Computed values

PBEsol on HSE06 geometries run on GaAs, V_As-H_i complex, charge -1, spin 1/2, about C1 symmetry, nucleus: As with 4 Ga at 2.44 to 2.49 Å, 2.49 Å from the atom with the most spin (remark: this charge is never the stable one; the isotropic part lacks core polarization; in a test radical the isotropic part was over 25% off the all-electron value) finished: Fermi contact hyperfine constant of ⁷⁵As = 139 MHz, b(⁷⁵As) (anisotropic hf term, A∥ = a + 2b) = 21.4 MHz